Computed values

Si8CGe7 (Pm), Al dopant on a Si site (site 3 of 8), substituted fraction x = 1/16 by HSE06 -> density of states N(E) averaged over approximately E_F ± 0.4 eV 0.110 states/eV per atom
MgRh2Pt (P4/mmm), neutral Mg vacancy, supercell of 32 atoms by r²SCAN -> density of states N(E) averaged over approximately E_F ± 0.4 eV 0.867 states/eV per atom
NbAsSe (Immm) by r²SCAN -> density of states N(E) averaged over approximately E_F ± 0.4 eV 0.565 states/eV per atom
Co3Ni4Cu (P2/m), neutral Ni-on-Co antisite (site 1 of 2), 32-atom cell by r²SCAN+rVV10 -> density of states N(E) averaged over approximately E_F ± 0.4 eV 0.973 states/eV per atom, spin polarisation of the electronic states near the Fermi level -74.55 %, net μ_spin per cell 32.55 μB, maximum local spin moment 1.995 μB
Nb3Au (Pm-3n), Sb dopant on a Nb site, Sb doping level: 8.33% by HSE06 -> density of states N(E) averaged over approximately E_F ± 0.4 eV 0.749 states/eV per atom
hexagonal close-packed Ti, Pd substitutional, substituted fraction x = 1/36 by BEEF-vdW -> density of states N(E) averaged over approximately E_F ± 0.4 eV 1.347 states/eV per atom
Zr4Mo4CN7 (Pm), neutral N vacancy (site 1 of 7), supercell of 32 atoms by HLE17 -> density of states N(E) averaged over approximately E_F ± 0.4 eV 0.444 states/eV per atom
RhCo4Al5 (P4/mmm), Cu dopant on a Rh site, substituted fraction x = 1/4 by r²SCAN -> density of states N(E) averaged over approximately E_F ± 0.4 eV 0.449 states/eV per atom
Ag3SiTe4 (I-42m), Br dopant on a Te site, substituted fraction x = 1/16 by HSE06 -> density of states N(E) averaged over approximately E_F ± 0.4 eV 0.426 states/eV per atom
SrPd2Au4 (I4/mmm), neutral Sr vacancy, supercell of 28 atoms by vdW-DF3-opt1 -> density of states N(E) averaged over approximately E_F ± 0.4 eV 0.461 states/eV per atom
Sc2MnGaC (C2/m) by PBEsol -> density of states N(E) averaged over approximately E_F ± 0.4 eV 0.454 states/eV per atom
Ti5CrC2N4 (P1) by PBEsol -> density of states N(E) averaged over approximately E_F ± 0.4 eV 0.401 states/eV per atom, spin polarisation of the electronic states near the Fermi level 3.98 %, maximum local spin moment 1.519 μB
Ti3S4Te2 (C2/m) by LDA -> density of states N(E) averaged over approximately E_F ± 0.4 eV 0.390 states/eV per atom
Hf4NO (P21/c) by HISS -> density of states N(E) averaged over approximately E_F ± 0.4 eV 0.308 states/eV per atom
MgZr4InC2 (P-6m2), neutral Mg-on-Zr antisite (site 2 of 2), 32-atom cell by MVS -> density of states N(E) averaged over approximately E_F ± 0.4 eV 0.458 states/eV per atom
Ba6IrPtAu2 (R3), Hg dopant on an Au site (site 2 of 2), Hg doping level: 25% by TM -> density of states N(E) averaged over approximately E_F ± 0.4 eV 0.689 states/eV per atom
La3Ga4Cl (I4/mcm), S dopant on a Cl site, substituted fraction x = 1/4 by HSE06 -> density of states N(E) averaged over approximately E_F ± 0.4 eV 0.258 states/eV per atom
CaCo2Ga3 (Cmcm), Li substituting for Ga (9-fold site), 1 in 12 by r²SCAN -> density of states N(E) averaged over approximately E_F ± 0.4 eV 0.698 states/eV per atom
FeCo5Ga2 (I4/mmm), Al dopant on a Ga site, substituted fraction x = 1/8 by r²SCAN -> density of states N(E) averaged over approximately E_F ± 0.4 eV 0.601 states/eV per atom, spin polarisation of the electronic states near the Fermi level -47.65 %, net μ_spin per cell 43.57 μB, maximum local spin moment 3.071 μB
Ta3Nb5C4 (P3m1) by HSE03 -> density of states N(E) averaged over approximately E_F ± 0.4 eV 0.262 states/eV per atom
NbS (P-3m1), Sc dopant on a Nb site, substituted fraction x = 1/18 by PBEsol -> density of states N(E) averaged over approximately E_F ± 0.4 eV 0.583 states/eV per atom
HfIr4Al3 (P4/mmm) by r²SCAN+SOC -> density of states N(E) averaged over approximately E_F ± 0.4 eV 0.269 states/eV per atom
Sr4Zn (I4/mmm), Ga dopant on a Zn site, substituted fraction x = 1/5 by HSE06 -> density of states N(E) averaged over approximately E_F ± 0.4 eV 0.887 states/eV per atom
Y6AlTe2 (P-62m), neutral Y interstitial, 27-atom cell by vdW-DF3-opt1 -> density of states N(E) averaged over approximately E_F ± 0.4 eV 1.109 states/eV per atom
W3MoGe2Si6 (C2/m), neutral Si vacancy (next to 3 Ge, 2 Si and 5 W), 36-atom cell by r²SCAN -> density of states N(E) averaged over approximately E_F ± 0.4 eV 0.291 states/eV per atom
Sr2Ga3 (Cmcm), neutral Sr vacancy (7-fold site), supercell of 50 atoms by r²SCAN+SOC -> density of states N(E) averaged over approximately E_F ± 0.4 eV 0.561 states/eV per atom
AlTaC2 (P3m1) by PBEsol -> density of states N(E) averaged over approximately E_F ± 0.4 eV 0.174 states/eV per atom
Y5Sb3 (P63/mcm), neutral Y vacancy (8-fold site), supercell of 32 atoms by LDA -> density of states N(E) averaged over approximately E_F ± 0.4 eV 0.789 states/eV per atom
MgLa2Pt3Sn4 (P-4m2) by PBEsol -> density of states N(E) averaged over approximately E_F ± 0.4 eV 0.408 states/eV per atom
Sn3Ge7Si2 (C2) by HISS -> density of states N(E) averaged over approximately E_F ± 0.4 eV 0.009 states/eV per atom
LaAg5 (P6/mmm), Pt substituting for Ag (6-fold site), 1 in 30 by HSE06 -> density of states N(E) averaged over approximately E_F ± 0.4 eV 0.483 states/eV per atom
CrB-type ZrAl (Cmcm), Hf dopant on a Zr site, substituted fraction x = 1/12 by PBEsol -> density of states N(E) averaged over approximately E_F ± 0.4 eV 0.811 states/eV per atom